crystal	case	functional	remark	log10 of the net rate per site in s⁻¹, ignoring competing reactions (150 °C)	log10 of the net rate per site in s⁻¹, ignoring competing reactions (250 °C)	log10 of the net rate per site in s⁻¹, ignoring competing reactions (350 °C)	log10 of the net rate per site in s⁻¹, ignoring competing reactions (450 °C)
amorphous SiO<sub>2</sub> with 4.1 OH/nm²	reaction C2H3O2* + NH3 → AcOH + NH2* at a full inhibitor layer of acetic acid (bound by AcOH + OH* → C2H3O2* + H2O; 3.4 per nm²), in-plane cell area 1.45 nm², pressure of the gas 10 Pa	transition-state theory on optB88-vdW//r²SCAN+rVV10	r2SCAN+rVV10 missed its lab check on layers' densities and losses; a higher saddle may lie on the way; one patch of a glass that a learned potential made; the loss may only thin the layer; the slab has a lower form	-3.6	-2.9	-2.4	-2.1